DFT results

| compound | space group | case | method | remark | result |
|---|---|---|---|---|---|
| PtS2 | - | 2D slab | PBEsol | without LO-TO splitting | highest zone-center phonon 335 cm⁻¹ |
| cubic CaVO3 | Pm-3m | - | PBE+U | - | magnetic moment 0.2 μB per atom |
| B3P2Sb | Cmc21, no. 36 | on the lattice of B3P2As | r2SCAN | - | mean distance to the nearest neighbour 1.935 Å; mean distance from the Sb site to its 4 nearest neighbours 2.150 Å |
| half-Heusler YPdBi | - | - | CHGNet 0.3.0+D3(BJ) (machine-learned potential) | without LO-TO splitting | highest zone-center phonon 124 cm⁻¹ |